Computed values

1. monoclinic HfO2 [P21/c], Ba on Hf's site next to F on O's site, charge 0, spin 1/2, on the O site with 3 Hf at a mean 2.08 Å, about C1 symmetry, nucleus: Hf with 7 O at 1.98 to 2.36 Å, 2.27 Å from the atom with the most spin: HSE06 hybrid DFT (remark: this charge is never the stable one; the isotropic part lacks core polarization) isotropic ¹⁷⁷Hf hyperfine coupling a -20.8 MHz, axial ¹⁷⁷Hf hyperfine coupling b (A∥ = a + 2b) -0.62 MHz
2. SiH3CH3 adsorbed on a silicon-terminated C54 TiSi2(111) surface already carrying 3.7 N(CH3)2 per square nanometer, surface cell area 1.36 nm²: r²SCAN+rVV10//rev-vdW-DF2 (remark: the same calculation in rev-vdW-DF2 missed its lab check on clean surfaces; it binds differently on the clean surface) change in adsorption energy from the clean surface (positive if weaker) 0.16 eV